First-principles data

[r2SCAN ΔSCF on r2SCAN+rVV10 geometries] hydroxylated monoclinic HfO2(-111) slab carrying 2.3 terminal OH groups, 2.3 bridging OH groups and 2.3 H2O molecules per square nanometer of surface, C atom (bonded to H and 2 C, and to Hf of the surface) of intact adsorbed hexafluoroacetylacetone (enol), surface coverage 0.76 nm⁻² (remark: not checked against measurements; at best metastable, as a reacted form is lower; a bond of the surface opens): ΔBE(C 1s) vs. C bonded to H and 2 C in Hhfac(g) = -2.73 eV, initial-state part of the C 1s shift (relative to C bonded to H and 2 C in gaseous Hhfac) = -1.25 eV, final-state (screening) part of the C 1s shift (relative to C bonded to H and 2 C in gaseous Hhfac) = -1.48 eV
[DD-r2SCAN] diamond cubic elemental silicon (Fd-3m), Sn on a lattice site complexed with Au on a lattice site, total magnetization (μB): 1 for q = 0, 0 for q = -1 (remark: such values missed their lab check): Franck–Condon shift dFC in charge state 0, from the geometry of charge state -1 = 0.13 eV, Huang–Rhys factor on the q = 0 potential energy surface, starting from the q = -1 structure = 9.5, 1D effective phonon energy ħΩ, charge 0, 0/-1 CCD = 14 meV, Franck–Condon shift dFC in charge state -1, from the geometry of charge state 0 = 0.13 eV, Huang–Rhys factor on the q = -1 potential energy surface, starting from the q = 0 structure = 9.4, 1D effective phonon energy ħΩ, charge -1, 0/-1 CCD = 14 meV